First-principles data

According to r²SCAN, Pt$_{4}$Ag (I4/m, tetragonal) has a bulk modulus of 224 GPa.
According to r²SCAN, K$_{2}$CdSnS$_{4}$ (I$\bar{4}$, tetragonal) has an electron effective mass of 0.37 m0.
At the GGA-PBEsol level, a neutral silicon antisite on the molybdenum site in MoSi (P4/nmm, tetragonal) (cell size N$_{atoms}$ = 32) shows a N(E) within ~0.4 eV of E$_{F}$ of 0.362 states/eV per atom.
At the optPBE-vdW level, the (001) NbMo$_{2}$ surface (I4/mmm, tetragonal) (19.1-Å-thick slab) shows a workfunction of 4.10 eV.
At the HSE03 level, the (100) BaCaPt surface (P4/nmm, tetragonal) (11.8-Å-thick slab) shows a N(E) within ~0.2 eV of E$_{F}$ of 0.495 states/eV per atom.
According to GGA-PBEsol, the (001) NaMoF$_{6}$ surface (Fm$\bar{3}$m, cubic) (8.3-Å-thick slab) has a magnetic moment of 0.12 μB per atom.
At the r²SCAN level, a neutral indium antisite on the silver site (10-fold site) in Ag$_{12}$In$_{6}$Sn (R$\bar{3}$, rhombohedral) (cell size N$_{atoms}$ = 38) shows an average outward relaxation of the first-neighbor shell around the defect of 0.059 Å and a maximum displacement of a host atom from its unrelaxed position of 0.178 Å.
At the r2SCAN+D3(BJ)-ATM level, the (10$\bar{1}$0) CaVGe$_{3}$ surface (P6$_{3}$/mmc, hexagonal) (21.3-Å-thick slab) shows a N(E) within ~0.2 eV of E$_{F}$ of 0.307 states/eV per atom.
According to GGA-PBEsol, arsenic at the carbon position (site 2 of 2) in 4H-silicon carbide (P6$_{3}$mc, hexagonal) (doped with 6.25% arsenic) (remark: doubtful: the cell isn't fully relaxed) has a calculated maximum gap around the Fermi energy of 0.450 eV and a calculated occupied-unoccupied gap of 0.000 eV. Measurements on undoped SiC (4H, P63mc) find a band gap of 3.26 eV (indirect).
At the r2SCAN-L level, hafnium at the zirconium position in ZrPdAs (P31m, trigonal) (1 of 9 replaced) shows a N(E) within ~0.4 eV of E$_{F}$ of 0.607 states/eV per atom.
At the r²SCAN level, the (11$\bar{2}$0) HgZn$_{2}$S$_{3}$ surface (R3m, rhombohedral) (3.9-Å-thick slab) shows a γ$_{surf}$ of 0.29 J/m2.
According to N12, Pt$_{6}$Ir$_{4}$AlCo (Amm2, orthorhombic) (remark: not the ground state) has a mean atomic volume of 14.3 A^3/atom.